Simulation summary

zincblende gallium arsenide, Er atom occupying a Ga lattice site, electrically neutral by r²SCAN -> interatomic separation r(Er-As) for the 4 As atoms closest to Er 2.69 Å, Er–As stretching force constant for the 4 nearest As neighbors 7.5 eV/Å²